{"formula": "SbNbO4", "sg": "Cmc21", "xc": "r2SCAN", "frequency of the lowest Γ-point optical mode (negative values denote imaginary frequencies) [cm^-1]": 62.99}
{"formula": "monoclinic Ca₂SiSe₂S₂", "sg": "Cc", "xc": "r2SCAN", "density ρ [g cm⁻³]": 3.191, "mean nearest-neighbour (NN) spacing [angstrom]": 2.357, "unit-cell parameter a [angstrom]": 6.930, "cell length b [angstrom]": 10.13, "lattice constant c [angstrom]": 9.792, "conventional unit-cell parameter β [deg]": 91.70}
{"formula": "ceria (CeO₂)", "sg": "Fm3̄m", "case": "biaxially strained by -0.8% in the (001) plane", "xc": "PET-OMat-S (machine-learned potential)", "energy difference ΔE with respect to the unstrained lattice [meV atom⁻¹]": 2.099, "average in-plane stress (tensile positive) [GPa]": -3.091}
{"formula": "tetragonal AgCuMgSiTe₄", "sg": "I4̄", "case": "cell parameters taken from AgCuCdSiTe₄", "xc": "r2SCAN", "frequency of the lowest Γ-point optical mode (negative values denote imaginary frequencies) [cm^-1]": 41.68}
{"formula": "orthorhombic MnFeInGa", "sg": "Pmmm", "case": "biaxially strained by -3% in the (010) plane", "xc": "SevenNet-l3i5 (machine-learned potential)", "remark": "doubtful: it relaxed to a cell whose proportions differ from the given one's by over 8%", "energy difference ΔE with respect to the unstrained lattice [meV atom⁻¹]": 8.745, "average in-plane stress (tensile positive) [GPa]": -3.485}
{"formula": "rhombohedral LaLiSTe", "sg": "R3̄m", "case": "biaxially strained by +0.75% in the (101̄0) plane", "xc": "HSE12s", "frequency of the lowest Γ-point optical mode (negative values denote imaginary frequencies) [cm^-1]": 53.44}
{"formula": "PtRhCu2", "sg": "Fm-3m", "xc": "LDA", "net spin moment [μB per atom]": 0.14}
{"formula": "Re2GaC", "sg": "P63/mmc", "xc": "HSE06", "average volume per atom [A^3/atom]": 12.3}